Calculated properties

Crystal & Symmetry & System & Functional & Remark & Result & lab value \\
\hline
Cu4Se5S & No. 59 & - & r2SCAN with the coupling to phonons & - & electronic heat capacity coefficient γel (r2SCAN functional) 27.98 mJ/(mol K²) & - \\
Cd3Te2S & No. 156 & - & r²SCAN & - & κph,a (300 K, r2SCAN BTE) 3.65 W/m·K; κL along b at room temperature (r2SCAN, phonon BTE) 3.65 W/m·K; phonon thermal conductivity along the c axis at room temperature from r2SCAN Boltzmann transport calculations 3.52 W/m·K; MFP below which phonons contribute 50% of κ_lat at room temperature (r²SCAN, BTE) 115.4 nm; average LTC at room temperature excluding isotope scattering, from r2SCAN Boltzmann transport calculations 3.64 W/m·K; relative weight of four-phonon processes in the scattering of heat-conducting phonons at room temperature (r2SCAN Boltzmann transport) 27.2 % & - \\
GdRuPO & No. 129 & - & r²SCAN & - & modulus of rigidity (G) 54 GPa; modulus of elasticity 141 GPa & - \\
W2B & I4/m & spin-orbit: if heavy & the Boltzmann equation for a metal (on r2SCAN's electron-phonon coupling, with PBEsol's spin-orbit correction) & - & r2SCAN electron-phonon resistivity at room temperature, SOC-corrected where applicable 31.51 μΩ·cm; electrical resistivity due to phonon scattering at room temperature along the least resistive direction 28.08 μΩ·cm; ρ_max/ρ_min over crystal directions 1.19; r2SCAN electron mean free path at room temperature, including any spin-orbit correction 4.0 nm; τ_Drude (300 K, r2SCAN, SOC-corrected where applicable) 6.4 fs; r2SCAN resistivity of a square wire of width 8 nm at room temperature, including any spin-orbit correction 40.7 μΩ·cm & - \\
Li3Ni4SbO8 & No. 12 & temperature: 300 & Boltzmann equation in PET-OMat, on a structure that the potential relaxed and DFT didn't & without scattering by spins & MLIP-BTE κl ∥ b at room temperature 3.61 W/m·K; c-axis phonon thermal conductivity κph at room temperature (Boltzmann transport equation, MLFF) 3.02 W/m·K & - \\
ordered TiIn0.8Al0.2 & No. 123 & - & r²SCAN & - & mass per unit volume 6.50 g/cm^3; energy relative to competing phases 5 meV per atom; cohesive energy 3.96 eV per atom; electronic density of states at the Fermi level N(EF) 0.59 per eV per atom & - \\
pyrophanite (manganese titanate) & - & - & HSE06 & - & calculated VBM–CBM gap 3.41 eV & - \\
ordered Ge0.5Si0.5O2 & No. 152 & wavelength: 193, thickness: 2000, diameter: 80, bias: 5, gap: HSE06, bands: semilocal, hole mobility: 0.7, shift: -0.81 & a photodiode's simulation (drift-diffusion from r2SCAN and HSE06, with an input set by hand) & with an input set by hand & bandwidth (BW) as a photodiode 0.13 GHz; QE (λ = 193 nm) 63 %; η × f_3dB 0.08 GHz; saturation current density J_sat 26.4 A/cm² & - \\
triclinic La2W2O9 & - & - & harmonic phonons in HSE06 (as a correction to r2SCAN's) & - & average phonon frequency (HSE06) 362 cm-1; HSE06 zero-point energy 67.3 meV per atom; minimum phonon frequency over cell-doubling q-points from HSE06 (negative values denote imaginary frequencies) 32 cm-1; HSE06 maximum phonon frequency ω_max 947 cm-1; rms vibrational amplitude of tungsten along a single axis at 0 K with the HSE06 hybrid functional 0.0277 Å & - \\
La3MoO7 & Pmn21 & - & r2SCAN+U & - & mass per unit volume 6.33 g/cm^3; energy relative to competing phases 6 meV per atom & - \\
TiGeO4 & No. 109 & - & r²SCAN & - & mass per unit volume 5.16 g/cm^3; energy relative to competing phases 49 meV per atom; cohesive energy 5.82 eV per atom & - \\
CuSiON & No. 64 & - & HSE06 & - & enthalpy of formation -1.38 eV per atom & - \\
Ca3MgSe4 & No. 123 & - & r2SCAN+rVV10 & - & mass per unit volume 3.90 g/cm^3; energy relative to competing phases 34 meV per atom; cohesive energy 4.49 eV per atom & - \\
α-MnMoO4-type chromium vanadate & - & - & r2SCAN+U & - & maximum local magnetic moment 2.34 μB; magnetisation μ0M 0.00 T; ferromagnetic stabilization energy relative to the lowest competing magnetic order -3 meV per magnetic atom & CrVO4 (CrVO4 type, Cmcm): ordered moment 2.1 μB (for Cr, neutron diffraction) \\
ordered CdSe0.2S0.8 & No. 4 & - & r2SCAN+rVV10 & - & compression modulus 61 GPa & - \\
Ba3CaO4 & R-3c & - & r²SCAN & - & mass per unit volume 5.36 g/cm^3; energy relative to competing phases 252 meV per atom; cohesive energy 5.07 eV per atom & - \\